DFT-r2SCAN run on NdZn5 in P6/mmm finished: max. phonon frequency = 249 cm⁻¹, mean vibrational frequency = 131 cm⁻¹, Debye characteristic temperature from the first moment of the phonon spectrum = 252 K, width of the widest forbidden frequency range between phonon bands = 0 cm⁻¹, zero-point energy = 24.4 meV/atom, constant-volume specific heat (Cv, 298 K) = 0.306 J/g·K
r2SCAN+SOC run on Ca2MgO3 in Immm, p-type carriers finished: thermopower S with 1e+18 carriers/cm³ at 600 K = 741 μV K⁻¹, thermopower S with 1e+19 carriers/cm³ at 600 K = 543 μV K⁻¹, thermopower S with 1e+20 carriers/cm³ at 600 K = 349 μV K⁻¹, thermopower S with 1e+21 carriers/cm³ at 600 K = 177 μV K⁻¹
r2SCAN+SOC run on AgNdPb in P63mc, p-type carriers (remark: The undoped crystal's own electrons and holes change the coefficient by 10 μV/K or more up to 10²⁰ per cm³ at 300 K, up to 10²⁰ at 600 K and up to 10²⁰ at 900 K, and the second set's often at heavier doping and lower temperature too. Those values, of which some even have their sign reversed, hang on the overlap, and on giving electrons and holes the same relaxation time. r2SCAN can close a real gap. In the DFT code and without spin-orbit coupling, HSE06 gives these bands no gap) finished: maximum PF/τ at 300 K = 0.75 ×10¹⁰ W/(m K² s), maximum PF/τ at 600 K = 3.8 ×10¹⁰ W/(m K² s), maximum PF/τ at 900 K = 6.9 ×10¹⁰ W/(m K² s)
r2SCAN+SOC run on Cu2MgSe4Sn in P-42m, electrons as charge carriers (remark: The undoped crystal's own electrons and holes change the coefficient by 10 μV/K or more up to 10¹⁹ per cm³ at 300 K, up to 10²⁰ at 600 K and up to 10²⁰ at 900 K, and the second set's often at heavier doping and lower temperature too. Those values, of which some even have their sign reversed, hang on the overlap, and on giving electrons and holes the same relaxation time. r2SCAN can close a real gap. HSE06 gives these bands a gap of 0.40 eV) finished: maximum PF/τ at 300 K = 1.6 ×10¹⁰ W/(m K² s), maximum PF/τ at 600 K = 6.0 ×10¹⁰ W/(m K² s), maximum PF/τ at 900 K = 13 ×10¹⁰ W/(m K² s)
DFT-r2SCAN run on Cu2Mg2P4Sr3 in P-3m1, temperature: 600 K finished: single-grain lattice thermal conductivity κ_l (a axis, 100 nm grain) = 2.0 W/(m K), lattice thermal conductivity along the b axis within a single 100 nm grain = 2.0 W/(m K), intragrain lattice thermal conductivity along c for a grain size of 100 nm = 1.2 W/(m K)
r2SCAN+U and PBEsol+U run on GeMnO4Zn in Pnma finished: frequency of the strongest IR mode = 328 cm⁻¹, intensity of the strongest IR band = 596 km/mol, sum of IR intensities = 3779 km/mol, highest longitudinal-optic (LO) polar mode frequency = 814 cm⁻¹
r2SCAN+rVV10 and r2SCAN run on Ba2BiCa2OP in I4mm finished: orientationally averaged clamped-ion permittivity = 8.16
DFT-r2SCAN run on Sc2Se3 in P-31c (remark: without LO-TO splitting) finished: highest-frequency Γ mode without LO–TO splitting = 313 cm⁻¹